When the (100) face of SnTaO3 in C2 (7.7 Å film) is calculated with hybrid DFT (HSE06), the EA is 4.95 eV.
We ran r²SCAN+D3(BJ) on the (100) face of AgBiSF2 in Cmcm (7.6 Å film) and found that its EA is 3.33 eV.
We ran DFT (r2SCAN) on the (11-20) face of RbHgBiBr6 in P312 (11.0 Å film) and found that its EA is 3.81 eV.
When the (001) face of Lu2TiO5 in Cmcm (10.3 Å film) is calculated with vdW-DF, the EA is 1.33 eV.
We ran PBEsol+D3(BJ) on the (010) face of Rb2HOBr in P21/m (8.8 Å film) and found that its EA is 1.57 eV.
When a 2D sheet of BiIn2SbTe6 in Pm (1 layer) is calculated with EV93 (remark: doubtful), the EA is 4.10 eV.
When the (001) face of LaBrI2 in P21/m (7.5 Å film) is calculated with WC, the EA is 3.74 eV.
We ran HSE12s on the (010) surface of CsNa2F3 in Immm (4.6 Å film) and found that its EA is 0.86 eV.
When a 2D sheet of ordered Sn0.5Ge0.5SSe in Cm (1 layer) is calculated with DFT (LDA) (remark: doubtful), the EA is 5.44 eV.
When the (100) face of TlSbF6 in C2/m (15.3 Å film) is calculated with DFT (LDA), the EA is 4.92 eV.
When the (100) face of ordered AlP0.8Sb0.2 in I-4 (13.3 Å film) is calculated with rev-vdW-DF2, the EA is 4.50 eV.
When the (110) face of NaAgC2 in P4/mmm (10.5 Å film) is calculated with hybrid DFT (HSE06), the EA is 3.30 eV.
When a 2D sheet of MnSnSe4 in P2/m (2 layers) is calculated with TASK, the EA is 5.75 eV.
When the (010) face of Na5InO4 in Pmmn (11.4 Å film) is calculated with HISS, the EA is 1.60 eV.
When a 2D sheet of CuSe2Cl in P21/c (1 layer) is calculated with r²SCAN+D3(BJ), the EA is 4.73 eV.
We ran DFT-PBEsol on the (110) face of ZrGeO4 in I41/amd (9.5 Å film) and found that its EA is 4.18 eV.